Calculated properties

With HSE06 ΔSCF on r2SCAN+rVV10 geometries, we obtain for an F atom (in C5HF6O2; bonded to C; one of 6 alike) of reacted hexafluoroacetylacetone (enol) (split into C5HF6O2 (on Al) and H (on O)) on bare, unpassivated (0001) surface of the α polymorph of Al$_{2}$O$_{3}$ (coverage 0.73 per nm²) (remark: not checked against measurements; other products may be lower) a core-level shift (CLS) of F 1s with respect to F bound to C and 1.34 Å from its heavy neighbour in the free hexafluoroacetylacetone molecule of -0.66 eV.
Calculations on an F atom (in HF, which has no bond to the surface; bonded to H; donating an H bond to F) of reacted XeF2 (split into Xe (with no bond to the surface), F (on Si) and HF (with H from the slab, with no bond to the surface)) on Si(111):H with a single H on every topmost Si atom (coverage 0.87 per nm²) with r2SCAN ΔSCF on r2SCAN+rVV10 geometries (remark: not checked against measurements; other products may be lower) yield a F 1s core-level shift (CLS) from the line of F bound to Xe in gas-phase XeF$_{2}$ of -0.13 eV, an initial-state part of BE(F 1s) − BE(1s of Xe-bonded F in XeF$_{2}$ gas) of -0.70 eV and a final-state relaxation contribution to the F 1s chemical shift from fluorine bonded to xenon in the free XeF$_{2}$ molecule of 0.57 eV.
With PBEsol ΔSCF on r2SCAN+rVV10 geometries, we obtain for an F atom (bonded to C; F-C 1.38 Å; one of 2 alike) of intact adsorbed hexafluorobutadiene on bare Ru(0001) (coverage 0.99 per nm²) (remark: not checked against measurements) a ΔE$_{B}$(F 1s) vs. C$_{4}$F$_{6}$(g) (F bound to C, 1.35 Å from its heavy neighbor) after adding the work function Φ of the adsorbate-free surface of -3.45 eV.
With PBEsol ΔSCF on r2SCAN+rVV10 geometries, we obtain for an F atom (in F4H2NW; bonded to W) of the adsorbed product of the step N-WF5* + NH3 → N-WF4(NH2)* + HF (earlier: WF6 binds at N-H and loses F as HF) on β-Si$_{3}$N$_{4}$(0001) (6.0 NH$_{2}$/nm², 6.0 NH/nm²) (coverage 0.67 per nm²) (remark: not checked against measurements; the product may have lower forms) a F 1s core-level shift (CLS) from the line of F bound to W in gas-phase WF$_{6}$ of -5.92 eV.
Calculations on an F atom (bonded to Si of the surface) of reacted XeF2 (split into FXe (on O) and F (on Si)) on dehydrated amorphous SiO$_{2}$ with strained, exposed Si sites and 1.4 free OH/nm² (coverage 0.69 per nm²) with HSE06 ΔSCF on r2SCAN+rVV10 geometries (remark: not checked against measurements; one small patch, and a learned potential made the glass; the surface is metastable, as it has a lower form; other products may be lower) yield a F 1s core-level shift (CLS) from the line of F bound to Xe in gas-phase XeF$_{2}$ of 1.53 eV.
Calculations on a pair made of Si substituting for Zr and a F interstitial (Si$_{Zr}$–F$_{i}$) in m-ZrO$_{2}$ (charge -1, atom: F with 1 Si at 1.54 Å, part of the defect) with r2SCAN ΔSCF (remark: such values missed their lab check, which had only other elements) yield a F 1s core-level binding energy shift relative to substitutional F on the O site in charge state +1 of -0.54 eV, an initial-state component of the F 1s XPS chemical shift, referenced to fluorine substituting for oxygen in the +1 charge state of -1.26 eV and a final-state component of the F 1s CLS (vs. F_O with q = +1) of 0.72 eV.
Calculations on an F atom (bonded to Si of the surface) of reacted BF3 (split into BF2 (on Co) and F (on Si)) on bare CoSi2(111), ending in a Si-Co-Si trilayer (coverage 0.91 per nm²) with PBEsol ΔSCF on r2SCAN+rVV10 geometries (remark: not checked against measurements; other products may be lower) yield a F 1s core-electron binding energy shift (ΔCEBE) relative to F bound to B in an isolated BF$_{3}$ molecule once the adsorbate-free substrate's work function is added of -5.00 eV.
With PBEsol ΔSCF on r2SCAN geometries, we obtain for a pair made of a Si-on-C antisite defect and a F interstitial (Si$_{C}$–F$_{i}$) in 4H-SiC (4H polytype, charge -1, on the C site with 4 Si at 1.88 to 1.90 Å, atom: F with 4 Si at 1.86 to 2.23 Å and 5 C at 2.28 to 2.36 Å, part of the defect) (remark: such values missed their lab check, which had only other elements) a F 1s core-level binding energy shift relative to substitutional F on the C site in charge state +1 of -2.85 eV.
With HSE06 ΔSCF on r2SCAN+rVV10 geometries, we obtain for an F atom (bonded to Hf of the surface) of reacted MoF6 (split into F5Mo (on Hf and O) and F (on Hf)) on clean m-HfO$_{2}$(-111) (coverage 0.76 per nm²) (remark: not checked against measurements; other products may be lower) a F 1s core-level shift (CLS) from the line of F bound to Mo in gas-phase MoF$_{6}$ of -4.23 eV.
With r2SCAN ΔSCF on r2SCAN+rVV10 geometries, we obtain for an F atom (in a molecule with no bond to the surface; bonded to Cl; 0.4 Å above the adsorbate-free surface's top heavy atom) of intact adsorbed ClF3 on clean amorphous InGaZnO$_{4}$ (coverage 0.86 per nm²) (remark: not checked against measurements; one small patch, and a learned potential made the glass; partly dissociated, with a bond stretched by over 18%; at best metastable, as a reacted form is lower; less sure, as electrons probably drifted into a level that the hole pulls down) a F 1s XPS chemical shift with respect to the F atom of gas-phase ClF$_{3}$ that is bound to Cl and lies 1.71 Å from its non-hydrogen neighbour of -0.92 eV and a final-state (screening) part of the F 1s shift (relative to F bonded to Cl in gaseous ClF3, 1.71 Å from its heavy neighbour) of -2.10 eV.
Calculations on an F atom (in C4F3; bonded to C; F-C 1.34 Å) of reacted hexafluorobutadiene (split into 3 × F (on Al and Ru) and C4F3 (on Al and Ru)) on clean RuAl(110) surface (coverage 1.00 per nm²) with RPBE ΔSCF on r2SCAN+rVV10 geometries (remark: not checked against measurements; other products may be lower) yield a ΔE$_{B}$(F 1s) vs. C$_{4}$F$_{6}$(g) (F bound to C, 1.35 Å from its heavy neighbor) after adding the work function Φ of the adsorbate-free surface of -2.72 eV.
With PBEsol ΔSCF on r2SCAN+rVV10 geometries, we obtain for an F atom (in F6Mo; bonded to Mo; one of 2 alike) of reacted MoF6 (split into F5Mo (on N and Ta) and F (on Ta)) on structurally distorted (100)-oriented cubic TaN with a bare surface (coverage 0.65 per nm²) (remark: not checked against measurements; the thin slab distorts; the surface is metastable, as it has a lower form; the slab is probably too thin, so it may be 0.4 eV off; other products may be lower) a F 1s core-electron binding energy shift (ΔCEBE) relative to F bound to Mo in an isolated MoF$_{6}$ molecule once the adsorbate-free substrate's work function is added of -6.03 eV.
Calculations on an F atom (bonded to Ti of the surface; one of 3 alike) of reacted hexafluorobutadiene (split into C4F3 (on Si and Ti) and 3 × F (on Ti)) on pristine (001) facet of C54-type TiSi$_{2}$ (coverage 0.64 per nm²) with PBEsol ΔSCF on r2SCAN+rVV10 geometries (remark: not checked against measurements; the thin slab distorts; the surface is metastable, as it has a lower form; other products may be lower) yield a ΔE$_{B}$(F 1s) vs. C$_{4}$F$_{6}$(g) (F bound to C, 1.31 Å from its heavy neighbor) after adding the work function Φ of the adsorbate-free surface of -7.31 eV.
With PBEsol ΔSCF on r2SCAN geometries, we obtain for a calcium–fluorine divacancy (V$_{Ca}$–V$_{F}$) in CaF$_{2}$ (Fm-3m) (charge -1, atom: F with 3 Ca at 2.24 to 2.25 Å, 2.6 Å from the defect) (remark: such values missed their lab check, which had only other elements) a ΔE$_{B}$(F 1s) relative to the perfect crystal of -1.20 eV.
With PBEsol ΔSCF on r2SCAN+rVV10 geometries, we obtain for an F atom (bonded to Al, and to Cu of the surface) of intact adsorbed AlMe2F on uncovered (111) face of copper (coverage 1.14 per nm²) (remark: not checked against measurements) a core-level F 1s binding-energy shift (relative to F bonded to Al in gaseous AlMe2F, after adding the adsorbate-free surface's work function) of -2.26 eV.
Calculations on F substituting for O (F$_{O}$) in cubic Sc$_{2}$O$_{3}$ (charge -1, atom: F with 4 Sc at 2.14 to 2.60 Å and 4 O at 2.67 to 2.76 Å, part of the defect) with HSE06 ΔSCF on r2SCAN geometries (remark: such values missed their lab check, which had only other elements) yield a F 1s core-level binding energy shift relative to substitutional F on the O site in charge state +1 of -0.90 eV.
With PBEsol ΔSCF on r2SCAN+rVV10 geometries, we obtain for an F atom (bonded to Ti of the surface; accepting an H bond from O) of reacted ClF3 (split into Cl (on Ti), 2 × F (on Ti) and HF (with H from the slab, with no bond to the surface)) on TiN(111) with a complete O monolayer at the would-be N positions and 1/3 ML of H bound to O (coverage 1.08 per nm²) (remark: not checked against measurements; an idealized termination; other products may be lower) a F 1s core-electron binding energy (CEBE) shift, with the work function of the surface without adsorbate added, vs. the mean CEBE of the inequivalent F atoms attached to Cl in an isolated ClF$_{3}$ molecule of -5.10 eV.
Calculations on an F atom (bonded to B; accepting 2 H bonds from N; one of 3 alike) of intact adsorbed BF3 on AlN(0001) with 0.75 ML NH$_{2}$ and 0.25 ML NH$_{3}$ together capping every top Al atom (coverage 1.00 per nm²) with HSE06 ΔSCF on r2SCAN+rVV10 geometries (remark: not checked against measurements; the slab has an unscreened polarization field) yield a F 1s core-level shift (CLS) from the line of F bound to B in gas-phase BF$_{3}$ of -5.05 eV.
With RPBE ΔSCF on r2SCAN+rVV10 geometries, we obtain for an F atom (bonded to Si of the surface) of reacted BF3 (split into BF2 (on Si) and F (on Si)) on bare NiSi(010), in the setting Pnma, whose b is the shortest axis (coverage 0.89 per nm²) (remark: not checked against measurements; the thin slab distorts; the surface is metastable, as it has a lower form; other products may be lower) a F 1s core-electron binding energy shift (ΔCEBE) relative to F bound to B in an isolated BF$_{3}$ molecule once the adsorbate-free substrate's work function is added of -5.10 eV.
Calculations on an F atom (bonded to 3 W of the surface) of reacted MoF6 (split into F4Mo (on W) and 2 × F (on W)) on uncovered (110) face of tungsten (coverage 0.88 per nm²) with RPBE ΔSCF on r2SCAN+rVV10 geometries (remark: not checked against measurements; other products may be lower) yield a F 1s core-electron binding energy shift (ΔCEBE) relative to F bound to Mo in an isolated MoF$_{6}$ molecule once the adsorbate-free substrate's work function is added of -3.38 eV.